Relaxed structures from a DFT study of the etch step *GaF3 + *O + HF(g) + H2O(g) → *GaF3-F + *O-H + H2O(g) (HF splitting its H-F bond over GaF3 and O, with H2O as the proton's relay) on fluorinated β-Ga2O3(010), with 2.9 terminal F and 8.7 bridging F per nm²

They can include metastable forms, forms that only their symmetry keeps from distorting, and reference structures, such as a clean host or a free molecule. Many lattices were held, and may come from another functional. Learned potentials proposed many of the starting structures, and made any amorphous part.

A slab (32 F, 48 Ga and 56 O atoms), relaxed in r2SCAN+rVV10 with the first 48 atoms held:
136
Lattice="11.595 0 0 -2.9132 11.8541 0 0 0 27.5" pbc="T T F"
F 0.421 1.846 6.002
F 6.207 1.847 6.006
F 2.45 10.017 6.001
F 8.243 10.016 6
F 1.438 5.93 6.186
F 7.235 5.929 6.186
F 4.337 5.929 6.371
F 10.134 5.93 6.371
Ga 0.072 5.023 7.224
Ga 5.868 5.022 7.224
Ga 2.802 6.839 7.224
Ga 8.6 6.838 7.224
F 1.545 0.019 7.572
F 7.342 0.02 7.572
Ga 1.18 1.976 7.566
Ga 6.975 1.976 7.567
O 1.456 3.825 7.609
F 4.438 3.794 7.647
O 7.253 3.825 7.608
F 10.237 3.793 7.646
O 1.418 8.035 7.608
O 7.216 8.034 7.609
F -1.565 8.067 7.646
F 4.232 8.066 7.645
Ga 1.692 9.885 7.566
Ga 7.489 9.884 7.566
F 1.327 11.842 7.574
F 7.126 11.844 7.573
O 0.003 5.939 8.832
O 2.871 5.923 8.832
O 5.801 5.938 8.832
O 8.669 5.922 8.832
O 2.711 2.022 8.922
O 8.508 2.022 8.923
Ga 2.882 4.02 8.894
Ga 8.68 4.019 8.893
Ga -0.009 7.841 8.893
Ga 5.79 7.84 8.894
O 0.161 9.838 8.921
O 5.959 9.839 8.92
Ga 4.268 1.071 9.055
Ga 10.066 1.071 9.054
O 0.104 1.823 9.086
O 5.9 1.823 9.087
O 2.77 10.037 9.085
O 8.567 10.038 9.085
Ga -1.396 10.79 9.053
Ga 4.402 10.79 9.053
Ga -0.035 4.848 10.327
Ga 5.762 4.847 10.327
Ga 2.906 7.013 10.329
Ga 8.704 7.012 10.327
O 4.158 3.961 10.38
O 9.957 3.959 10.379
O -1.287 7.901 10.379
O 4.511 7.901 10.379
O 1.541 3.849 10.476
O 7.339 3.848 10.476
O 1.33 8.014 10.476
O 7.128 8.013 10.476
O 4.265 0.062 10.598
O 10.062 0.061 10.597
Ga 1.341 1.859 10.569
Ga 7.138 1.858 10.569
Ga 1.532 10.002 10.569
Ga 7.33 10.002 10.57
O -1.392 11.799 10.596
O 4.406 11.798 10.596
Ga 2.985 4.076 11.906
Ga 8.785 4.073 11.904
O 0.064 5.875 11.872
O 5.862 5.873 11.873
O 2.807 5.99 11.876
O 8.606 5.987 11.873
Ga -0.117 7.79 11.904
Ga 5.681 7.787 11.904
O 2.785 2.084 11.998
O 8.583 2.083 11.999
O 0.085 9.779 11.998
O 5.884 9.777 11.998
Ga 4.363 1.085 12.146
Ga 10.16 1.083 12.145
O 0.168 1.973 12.093
O 5.967 1.974 12.094
O 2.703 9.888 12.094
O 8.502 9.887 12.094
Ga -1.491 10.781 12.145
Ga 4.307 10.779 12.145
O 4.227 4.107 13.383
O 10.025 4.107 13.383
Ga 0.061 4.869 13.412
Ga 5.859 4.865 13.414
Ga 2.812 6.998 13.417
Ga 8.61 6.993 13.416
O -1.354 7.752 13.385
O 4.444 7.753 13.385
O 1.622 3.917 13.549
O 1.457 0.013 13.643
O 7.255 0.012 13.643
Ga 1.444 1.92 13.578
Ga 7.244 1.919 13.578
O 7.421 3.916 13.55
O 1.25 7.948 13.551
O 7.049 7.944 13.551
Ga 1.424 9.948 13.579
Ga 7.224 9.942 13.578
O 7.212 11.849 13.643
O 1.415 11.853 13.644
F -0.109 2.145 14.835
F 5.69 2.148 14.836
F 2.979 9.717 14.836
F 8.777 9.717 14.837
O 2.865 2.11 14.877
O 8.664 2.108 14.877
Ga 3.157 3.959 14.914
Ga 8.956 3.957 14.914
F 0.088 5.946 14.909
F 2.787 5.915 14.91
F 5.885 5.945 14.909
F 8.585 5.913 14.911
Ga -0.281 7.903 14.915
Ga 5.517 7.902 14.914
O 0.004 9.754 14.876
O 5.802 9.753 14.876
Ga 4.258 0.915 15.259
Ga 10.054 0.909 15.259
Ga -1.386 10.953 15.259
Ga 4.411 10.95 15.259
F 5.792 0.005 16.119
F 11.588 0.004 16.12
F 2.894 0.005 16.308
F 8.69 0.002 16.309
F 3.943 4.085 16.477
F 9.739 4.084 16.479
F -1.058 7.772 16.481
F 4.735 7.772 16.479

A slab (33 F, 48 Ga, 3 H and 57 O atoms), relaxed in r2SCAN+rVV10 with the first 48 atoms held:
141
Lattice="11.595 0 0 -2.9132 11.8541 0 0 0 27.5" pbc="T T F"
F 0.421 1.846 6.002
F 6.207 1.847 6.006
F 2.45 10.017 6.001
F 8.243 10.016 6
F 1.438 5.93 6.186
F 7.235 5.929 6.186
F 4.337 5.929 6.371
F 10.134 5.93 6.371
Ga 0.072 5.023 7.224
Ga 5.868 5.022 7.224
Ga 2.802 6.839 7.224
Ga 8.6 6.838 7.224
F 1.545 0.019 7.572
F 7.342 0.02 7.572
Ga 1.18 1.976 7.566
Ga 6.975 1.976 7.567
O 1.456 3.825 7.609
F 4.438 3.794 7.647
O 7.253 3.825 7.608
F 10.237 3.793 7.646
O 1.418 8.035 7.608
O 7.216 8.034 7.609
F -1.565 8.067 7.646
F 4.232 8.066 7.645
Ga 1.692 9.885 7.566
Ga 7.489 9.884 7.566
F 1.327 11.842 7.574
F 7.126 11.844 7.573
O 0.003 5.939 8.832
O 2.871 5.923 8.832
O 5.801 5.938 8.832
O 8.669 5.922 8.832
O 2.711 2.022 8.922
O 8.508 2.022 8.923
Ga 2.882 4.02 8.894
Ga 8.68 4.019 8.893
Ga -0.009 7.841 8.893
Ga 5.79 7.84 8.894
O 0.161 9.838 8.921
O 5.959 9.839 8.92
Ga 4.268 1.071 9.055
Ga 10.066 1.071 9.054
O 0.104 1.823 9.086
O 5.9 1.823 9.087
O 2.77 10.037 9.085
O 8.567 10.038 9.085
Ga -1.396 10.79 9.053
Ga 4.402 10.79 9.053
Ga -0.036 4.843 10.324
Ga 5.762 4.837 10.323
Ga 2.91 7.02 10.316
Ga 8.718 7.011 10.326
O 4.155 3.948 10.391
O 9.956 3.956 10.377
O -1.28 7.911 10.379
O 4.518 7.899 10.379
O 1.546 3.843 10.482
O 7.335 3.838 10.472
O 1.341 8.029 10.475
O 7.133 7.999 10.469
O 4.259 0.091 10.631
O 10.066 0.054 10.59
Ga 7.127 1.848 10.575
Ga 1.34 1.862 10.566
Ga 1.524 10.027 10.574
Ga 7.328 9.996 10.564
O -1.393 11.811 10.587
O 4.411 11.792 10.595
Ga 2.985 4.077 11.913
Ga 8.777 4.062 11.901
O 5.835 5.835 11.887
O 0.071 5.889 11.851
O 2.825 5.99 11.861
O 8.598 5.975 11.859
Ga -0.104 7.812 11.906
Ga 5.711 7.762 11.893
O 8.583 2.074 11.991
O 0.084 9.809 11.998
O 5.899 9.767 11.987
Ga 10.15 1.066 12.141
O 0.15 1.98 12.074
O 5.966 1.959 12.105
O 2.781 2.084 12.065
O 2.681 9.942 12.108
O 8.511 9.871 12.079
Ga -1.498 10.79 12.133
Ga 4.321 10.764 12.141
Ga 4.365 1.068 12.232
Ga 2.814 7.085 13.344
O 4.466 7.784 13.349
O 10.02 4.121 13.379
Ga 5.845 4.808 13.417
Ga 0.037 4.909 13.399
Ga 8.613 6.963 13.411
O -1.35 7.716 13.38
O 1.593 3.941 13.533
O 7.43 3.903 13.537
O 4.19 4.068 13.46
O 7.053 7.912 13.527
O 1.233 7.968 13.501
O 1.453 0.018 13.629
Ga 1.396 1.919 13.556
Ga 7.261 1.883 13.584
Ga 7.238 9.924 13.562
Ga 1.43 10 13.618
O 4.387 11.832 13.64
O 7.233 11.833 13.632
O 4.324 0.07 13.81
F 5.756 2.147 14.797
F -0.111 2.154 14.819
F 2.816 6.034 14.844
F 3.002 9.661 14.773
F 8.781 9.676 14.814
O 8.688 2.094 14.865
Ga 8.954 3.942 14.912
Ga 3.014 4.084 14.907
F 0.128 5.947 14.917
F 5.849 5.904 14.905
F 8.563 5.9 14.916
Ga -0.274 7.893 14.904
Ga 5.524 7.869 14.892
O -0.001 9.731 14.853
O 5.855 9.709 14.881
O 2.719 2.153 15.028
Ga -1.405 10.916 15.23
Ga 10.071 0.892 15.259
Ga 4.484 10.896 15.255
Ga 4.395 0.929 15.518
H 2.233 2.104 15.999
F 8.661 11.835 16.089
F 3.092 11.713 16.164
F -0.157 11.781 16.31
F 5.865 11.822 16.305
F 9.761 4.097 16.461
F 4.748 7.747 16.46
F -1.064 7.757 16.465
F 3.114 4.333 16.648
F 4.429 1.719 17.098
O 1.712 2.205 17.318
H 2.063 3.089 17.535
H 2.327 1.603 17.766

A slab (33 F, 48 Ga, 3 H and 57 O atoms), relaxed in r2SCAN+rVV10 with the first 48 atoms held:
141
Lattice="11.595 0 0 -2.9132 11.8541 0 0 0 27.5" pbc="T T F"
F 0.421 1.846 6.002
F 6.207 1.847 6.006
F 2.45 10.017 6.001
F 8.243 10.016 6
F 1.438 5.93 6.186
F 7.235 5.929 6.186
F 4.337 5.929 6.371
F 10.134 5.93 6.371
Ga 0.072 5.023 7.224
Ga 5.868 5.022 7.224
Ga 2.802 6.839 7.224
Ga 8.6 6.838 7.224
F 1.545 0.019 7.572
F 7.342 0.02 7.572
Ga 1.18 1.976 7.566
Ga 6.975 1.976 7.567
O 1.456 3.825 7.609
F 4.438 3.794 7.647
O 7.253 3.825 7.608
F 10.237 3.793 7.646
O 1.418 8.035 7.608
O 7.216 8.034 7.609
F -1.565 8.067 7.646
F 4.232 8.066 7.645
Ga 1.692 9.885 7.566
Ga 7.489 9.884 7.566
F 1.327 11.842 7.574
F 7.126 11.844 7.573
O 0.003 5.939 8.832
O 2.871 5.923 8.832
O 5.801 5.938 8.832
O 8.669 5.922 8.832
O 2.711 2.022 8.922
O 8.508 2.022 8.923
Ga 2.882 4.02 8.894
Ga 8.68 4.019 8.893
Ga -0.009 7.841 8.893
Ga 5.79 7.84 8.894
O 0.161 9.838 8.921
O 5.959 9.839 8.92
Ga 4.268 1.071 9.055
Ga 10.066 1.071 9.054
O 0.104 1.823 9.086
O 5.9 1.823 9.087
O 2.77 10.037 9.085
O 8.567 10.038 9.085
Ga -1.396 10.79 9.053
Ga 4.402 10.79 9.053
Ga -0.034 4.834 10.308
Ga 5.762 4.853 10.336
Ga 2.906 7.014 10.329
Ga 8.715 7.016 10.325
O 4.156 3.969 10.39
O 9.955 3.952 10.372
O -1.287 7.921 10.378
O 4.518 7.891 10.387
O 1.545 3.847 10.47
O 7.336 3.844 10.471
O 1.337 8.027 10.475
O 7.13 8.003 10.476
O 4.273 0.072 10.615
O 10.064 0.055 10.594
Ga 1.354 1.86 10.562
Ga 7.129 1.85 10.571
Ga 1.538 10.016 10.577
Ga 7.33 9.995 10.569
O -1.388 11.799 10.592
O 4.412 11.793 10.596
O 0.053 5.898 11.826
Ga 2.997 4.08 11.926
Ga 8.764 4.067 11.886
O 5.862 5.845 11.902
O 2.803 6 11.879
O 8.614 5.984 11.867
Ga -0.105 7.809 11.898
Ga 5.696 7.762 11.909
O 2.805 2.076 11.994
O 8.585 2.074 11.997
O 0.097 9.789 12.01
O 5.895 9.76 12.002
Ga 10.167 1.08 12.138
O 0.176 1.965 12.085
O 5.969 1.973 12.097
O 2.703 9.916 12.108
O 8.509 9.876 12.09
Ga -1.487 10.774 12.135
Ga 4.325 10.772 12.145
Ga 4.375 1.064 12.2
O 10.032 4.084 13.334
Ga 0.051 4.862 13.328
Ga 2.828 7.006 13.42
Ga 8.622 6.97 13.416
O -1.343 7.738 13.393
O 4.469 7.738 13.397
Ga 1.483 1.907 13.54
O 1.603 3.924 13.459
O 7.432 3.919 13.546
O 4.159 4.16 13.469
Ga 5.829 4.823 13.452
O 1.264 7.954 13.546
O 1.455 0.008 13.627
O 7.302 0 13.639
Ga 7.26 1.907 13.579
O 7.075 7.935 13.558
Ga 7.241 9.935 13.576
Ga 1.448 9.984 13.613
O 7.234 11.847 13.638
O 4.342 0.034 13.745
F 5.751 2.148 14.787
F 0.109 5.917 14.847
F 3.008 9.67 14.812
F 8.796 9.712 14.849
O 2.843 2.132 14.87
O 8.685 2.116 14.897
F -0.076 2.151 14.857
Ga 9.003 3.948 14.882
F 5.95 5.943 14.922
F 8.642 5.889 14.929
Ga -0.239 7.913 14.891
Ga 5.551 7.889 14.918
O 5.832 9.738 14.885
O 0.007 9.755 14.875
Ga 2.966 3.998 14.977
F 2.802 5.969 14.966
Ga -1.376 10.964 15.246
Ga 10.066 0.896 15.255
Ga 4.439 10.931 15.257
Ga 4.276 0.983 15.403
F 11.585 0.013 16.121
F 2.992 11.787 16.123
H 0.825 3.348 16.243
O 1.463 4.076 16.348
F 10.03 4.067 16.332
F -0.094 11.847 16.321
F 5.83 11.844 16.308
F 4.245 4.1 16.362
H 0.922 4.884 16.366
F -0.803 7.652 16.533
F 4.798 7.74 16.498
H 4.412 3.008 16.812
F 4.498 1.942 17.061

A slab (33 F, 48 Ga, 3 H and 57 O atoms), relaxed in r2SCAN+rVV10 with the first 48 atoms held:
141
Lattice="11.595 0 0 -2.9132 11.8541 0 0 0 27.5" pbc="T T F"
F 0.421 1.846 6.002
F 6.207 1.847 6.006
F 2.45 10.017 6.001
F 8.243 10.016 6
F 1.438 5.93 6.186
F 7.235 5.929 6.186
F 4.337 5.929 6.371
F 10.134 5.93 6.371
Ga 0.072 5.023 7.224
Ga 5.868 5.022 7.224
Ga 2.802 6.839 7.224
Ga 8.6 6.838 7.224
F 1.545 0.019 7.572
F 7.342 0.02 7.572
Ga 1.18 1.976 7.566
Ga 6.975 1.976 7.567
O 1.456 3.825 7.609
F 4.438 3.794 7.647
O 7.253 3.825 7.608
F 10.237 3.793 7.646
O 1.418 8.035 7.608
O 7.216 8.034 7.609
F -1.565 8.067 7.646
F 4.232 8.066 7.645
Ga 1.692 9.885 7.566
Ga 7.489 9.884 7.566
F 1.327 11.842 7.574
F 7.126 11.844 7.573
O 0.003 5.939 8.832
O 2.871 5.923 8.832
O 5.801 5.938 8.832
O 8.669 5.922 8.832
O 2.711 2.022 8.922
O 8.508 2.022 8.923
Ga 2.882 4.02 8.894
Ga 8.68 4.019 8.893
Ga -0.009 7.841 8.893
Ga 5.79 7.84 8.894
O 0.161 9.838 8.921
O 5.959 9.839 8.92
Ga 4.268 1.071 9.055
Ga 10.066 1.071 9.054
O 0.104 1.823 9.086
O 5.9 1.823 9.087
O 2.77 10.037 9.085
O 8.567 10.038 9.085
Ga -1.396 10.79 9.053
Ga 4.402 10.79 9.053
Ga -0.037 4.843 10.322
Ga 5.762 4.843 10.326
Ga 2.908 7.017 10.321
Ga 8.716 7.013 10.326
O 4.156 3.958 10.389
O 9.954 3.957 10.38
O -1.283 7.914 10.38
O 4.516 7.898 10.381
O 1.542 3.847 10.476
O 7.335 3.842 10.473
O 1.337 8.025 10.474
O 7.131 8.002 10.47
O 4.265 0.078 10.62
O 10.065 0.056 10.593
Ga 1.343 1.86 10.569
Ga 7.126 1.851 10.574
Ga 1.529 10.018 10.575
Ga 7.327 9.997 10.565
O -1.394 11.802 10.591
O 4.409 11.794 10.594
Ga 2.984 4.076 11.91
Ga 8.769 4.067 11.899
O 5.846 5.847 11.885
O 0.056 5.89 11.852
O 2.812 5.992 11.867
O 8.604 5.984 11.866
Ga -0.104 7.808 11.906
Ga 5.701 7.768 11.898
O 2.788 2.083 12.012
O 8.581 2.077 11.992
O 0.091 9.794 12.008
O 5.892 9.766 11.992
Ga 10.157 1.077 12.14
O 0.168 1.964 12.091
O 5.959 1.966 12.101
O 2.691 9.919 12.104
O 8.504 9.866 12.087
Ga -1.497 10.77 12.128
Ga 4.317 10.768 12.139
Ga 4.359 1.065 12.209
O 10.009 4.112 13.38
Ga 5.833 4.829 13.423
Ga 0.024 4.898 13.392
Ga 2.82 7.042 13.38
Ga 8.616 6.976 13.414
O -1.348 7.736 13.39
O 4.466 7.761 13.368
O 1.573 3.932 13.504
O 7.417 3.914 13.538
O 4.174 4.122 13.464
O 7.055 7.924 13.545
O 1.246 7.955 13.527
Ga 1.447 1.891 13.569
Ga 7.248 1.894 13.578
Ga 7.222 9.931 13.566
Ga 1.443 9.982 13.619
O -1.467 11.845 13.628
O 4.381 11.844 13.632
O 7.23 11.838 13.633
O 4.333 0.039 13.763
F -0.093 2.148 14.843
F 5.748 2.164 14.81
F 3.009 9.653 14.789
F 8.765 9.696 14.847
O 2.835 2.135 14.883
O 8.676 2.102 14.862
Ga 8.94 3.949 14.908
Ga 2.941 4.007 14.889
F 0.123 5.939 14.91
F 5.875 5.911 14.921
F 8.581 5.907 14.919
F 2.854 5.986 14.886
Ga -0.262 7.895 14.91
Ga 5.53 7.881 14.903
O 0.017 9.739 14.884
O 5.829 9.728 14.882
Ga 10.058 0.902 15.247
Ga -1.404 10.912 15.229
Ga 4.449 10.922 15.253
Ga 4.293 0.999 15.413
F 11.567 0.015 16.127
F 3.025 11.752 16.116
F -0.226 11.843 16.341
F 5.845 11.835 16.304
F 9.73 4.074 16.474
F -1.046 7.749 16.475
F 4.791 7.733 16.489
F 2.613 4.248 16.651
F 4.446 1.713 17.112
H 1.69 1.586 17.524
H 2.231 3.103 17.49
H 3.266 1.905 17.695
O 2.28 2.209 17.982

A slab (33 F, 48 Ga, 1 H and 56 O atoms), relaxed in r2SCAN+rVV10 with the first 48 atoms held:
138
Lattice="11.595 0 0 -2.9132 11.8541 0 0 0 27.5" pbc="T T F"
F 0.421 1.846 6.002
F 6.207 1.847 6.006
F 2.45 10.017 6.001
F 8.243 10.016 6
F 1.438 5.93 6.186
F 7.235 5.929 6.186
F 4.337 5.929 6.371
F 10.134 5.93 6.371
Ga 0.072 5.023 7.224
Ga 5.868 5.022 7.224
Ga 2.802 6.839 7.224
Ga 8.6 6.838 7.224
F 1.545 0.019 7.572
F 7.342 0.02 7.572
Ga 1.18 1.976 7.566
Ga 6.975 1.976 7.567
O 1.456 3.825 7.609
F 4.438 3.794 7.647
O 7.253 3.825 7.608
F 10.237 3.793 7.646
O 1.418 8.035 7.608
O 7.216 8.034 7.609
F -1.565 8.067 7.646
F 4.232 8.066 7.645
Ga 1.692 9.885 7.566
Ga 7.489 9.884 7.566
F 1.327 11.842 7.574
F 7.126 11.844 7.573
O 0.003 5.939 8.832
O 2.871 5.923 8.832
O 5.801 5.938 8.832
O 8.669 5.922 8.832
O 2.711 2.022 8.922
O 8.508 2.022 8.923
Ga 2.882 4.02 8.894
Ga 8.68 4.019 8.893
Ga -0.009 7.841 8.893
Ga 5.79 7.84 8.894
O 0.161 9.838 8.921
O 5.959 9.839 8.92
Ga 4.268 1.071 9.055
Ga 10.066 1.071 9.054
O 0.104 1.823 9.086
O 5.9 1.823 9.087
O 2.77 10.037 9.085
O 8.567 10.038 9.085
Ga -1.396 10.79 9.053
Ga 4.402 10.79 9.053
Ga -0.038 4.841 10.322
Ga 5.76 4.842 10.33
Ga 2.91 7.016 10.323
Ga 8.722 7.014 10.325
O 4.151 3.953 10.399
O 9.953 3.959 10.378
O -1.28 7.919 10.378
O 4.52 7.894 10.383
O 1.547 3.845 10.48
O 7.334 3.842 10.469
O 1.343 8.031 10.474
O 7.132 7.996 10.469
O 10.064 0.05 10.585
O 4.261 0.091 10.632
Ga 1.346 1.863 10.556
Ga 7.125 1.851 10.571
Ga 1.531 10.027 10.577
Ga 7.328 9.992 10.564
O -1.39 11.811 10.586
O 4.41 11.793 10.595
O 0.069 5.898 11.842
Ga 2.98 4.082 11.924
Ga 8.767 4.071 11.899
O 5.826 5.828 11.901
O 2.827 5.998 11.877
O 8.597 5.983 11.86
Ga -0.098 7.817 11.904
Ga 5.714 7.759 11.898
O 8.582 2.076 11.984
O 0.092 9.809 12.003
O 5.905 9.767 11.986
Ga 10.144 1.065 12.131
O 0.14 1.982 12.053
O 5.964 1.967 12.097
O 2.782 2.084 12.064
O 2.69 9.938 12.108
O 8.517 9.87 12.075
Ga -1.492 10.786 12.13
Ga 4.329 10.763 12.141
Ga 4.369 1.068 12.233
O 10.015 4.128 13.372
Ga 5.825 4.794 13.435
Ga 0.024 4.927 13.392
Ga 8.622 6.964 13.415
Ga 2.831 7.091 13.363
O -1.341 7.722 13.38
O 4.481 7.795 13.36
Ga 1.372 1.917 13.522
O 1.574 3.948 13.501
O 7.427 3.91 13.53
O 4.157 4.082 13.507
O 7.067 7.918 13.531
O 1.246 7.974 13.509
O 1.456 0.019 13.621
Ga 7.276 1.887 13.569
Ga 7.252 9.93 13.562
Ga 1.443 9.996 13.622
O 4.395 11.834 13.638
O 7.243 11.841 13.627
O 4.344 0.064 13.809
F 5.788 2.143 14.769
F -0.093 2.162 14.817
F 3.016 9.671 14.785
F 8.797 9.698 14.813
O 8.699 2.099 14.853
Ga 8.956 3.947 14.911
Ga 2.92 4.121 14.924
F 5.866 5.908 14.907
F 8.572 5.899 14.919
F 0.153 5.964 14.907
F 2.884 6.069 14.891
Ga -0.274 7.902 14.911
Ga 5.555 7.875 14.898
O 0.019 9.741 14.875
O 5.874 9.719 14.879
O 2.736 2.141 14.96
Ga -1.385 10.934 15.234
Ga 10.077 0.901 15.253
Ga 4.501 10.899 15.253
Ga 4.455 0.908 15.517
H 2.356 2.047 15.857
F 11.586 0.012 16.088
F 3.106 11.719 16.181
F 2.749 0 16.294
F 5.871 11.831 16.301
F 9.792 4.078 16.446
F -1.113 7.76 16.443
F 4.806 7.758 16.477
F 2.486 4.171 16.61
F 4.406 1.87 16.984

A slab (33 F, 48 Ga, 1 H and 56 O atoms), relaxed in r2SCAN+rVV10 with the first 48 atoms held:
138
Lattice="11.595 0 0 -2.9132 11.8541 0 0 0 27.5" pbc="T T F"
F 0.421 1.846 6.002
F 6.208 1.847 6.006
F 2.45 10.017 6.001
F 8.244 10.016 6
F 1.438 5.93 6.186
F 7.235 5.93 6.186
F 4.337 5.929 6.371
F 10.134 5.93 6.371
Ga 0.072 5.023 7.224
Ga 5.868 5.022 7.224
Ga 2.802 6.839 7.224
Ga 8.6 6.838 7.224
F 1.545 0.019 7.572
F 7.342 0.02 7.572
Ga 1.18 1.976 7.566
Ga 6.975 1.976 7.567
O 1.456 3.826 7.609
F 4.438 3.794 7.647
O 7.253 3.825 7.608
F 10.237 3.793 7.646
O 1.418 8.035 7.608
O 7.216 8.034 7.609
F -1.565 8.067 7.646
F 4.232 8.066 7.645
Ga 1.692 9.885 7.566
Ga 7.489 9.884 7.566
F 1.327 11.842 7.574
F 7.126 11.844 7.573
O 0.003 5.939 8.832
O 2.871 5.923 8.832
O 5.8 5.938 8.832
O 8.669 5.922 8.832
O 2.711 2.022 8.922
O 8.508 2.022 8.923
Ga 2.882 4.02 8.894
Ga 8.68 4.019 8.893
Ga -0.009 7.841 8.893
Ga 5.79 7.84 8.894
O 0.161 9.838 8.921
O 5.959 9.839 8.92
Ga 4.268 1.071 9.055
Ga 10.066 1.071 9.054
O 0.104 1.822 9.086
O 5.9 1.823 9.087
O 2.77 10.037 9.085
O 8.567 10.038 9.085
Ga -1.396 10.79 9.053
Ga 4.402 10.79 9.053
Ga -0.037 4.842 10.323
Ga 5.76 4.842 10.329
Ga 2.911 7.017 10.321
Ga 8.722 7.013 10.325
O 4.152 3.953 10.399
O 9.954 3.959 10.379
O -1.279 7.917 10.378
O 4.521 7.895 10.382
O 1.547 3.845 10.48
O 7.335 3.842 10.469
O 1.344 8.031 10.474
O 7.133 7.996 10.468
O 4.261 0.091 10.632
O 10.065 0.05 10.585
Ga 1.346 1.864 10.557
Ga 7.125 1.852 10.571
Ga 1.53 10.027 10.576
Ga 7.328 9.992 10.563
O -1.389 11.812 10.585
O 4.411 11.794 10.595
O 0.07 5.897 11.844
Ga 2.982 4.082 11.924
Ga 8.77 4.071 11.902
O 5.827 5.828 11.901
O 2.828 5.998 11.875
O 8.599 5.983 11.861
Ga -0.098 7.817 11.904
Ga 5.715 7.759 11.897
O 8.583 2.077 11.984
O 0.093 9.809 12.002
O 5.906 9.766 11.985
Ga 10.145 1.064 12.132
O 0.14 1.984 12.054
O 5.966 1.967 12.098
O 2.783 2.084 12.064
O 2.69 9.938 12.107
O 8.518 9.869 12.074
Ga -1.492 10.786 12.128
Ga 4.329 10.763 12.14
Ga 4.37 1.069 12.233
O 10.016 4.131 13.379
Ga 5.828 4.794 13.435
Ga 0.027 4.927 13.396
Ga 8.624 6.965 13.416
Ga 2.832 7.091 13.36
O -1.339 7.72 13.381
O 4.481 7.795 13.358
Ga 1.374 1.919 13.523
O 1.577 3.948 13.506
O 7.429 3.909 13.532
O 4.161 4.08 13.504
O 7.067 7.917 13.529
O 1.247 7.973 13.507
O 1.456 0.019 13.619
Ga 7.279 1.885 13.569
Ga 7.252 9.928 13.56
Ga 1.443 9.996 13.62
O 4.397 11.832 13.638
O 7.245 11.839 13.627
O 4.346 0.064 13.809
F 5.794 2.141 14.774
O 8.704 2.098 14.85
F -0.092 2.162 14.821
F 3.018 9.671 14.782
F 8.798 9.696 14.811
Ga 8.953 3.948 14.916
Ga 2.932 4.121 14.925
F 5.865 5.906 14.909
F 8.571 5.903 14.919
F 0.151 5.962 14.912
F 2.877 6.069 14.885
Ga -0.27 7.902 14.911
Ga 5.554 7.873 14.897
O 0.02 9.741 14.872
O 5.875 9.717 14.88
O 2.737 2.142 14.961
Ga -1.385 10.931 15.231
Ga 10.078 0.898 15.253
Ga 4.502 10.898 15.255
Ga 4.461 0.904 15.518
H 2.362 2.038 15.858
F 11.585 0.008 16.087
F 3.109 11.718 16.184
F 2.746 0 16.291
F 5.87 11.831 16.301
F -1.113 7.765 16.442
F 9.742 4.082 16.473
F 4.8 7.755 16.474
F 2.545 4.185 16.622
F 4.406 1.861 16.988
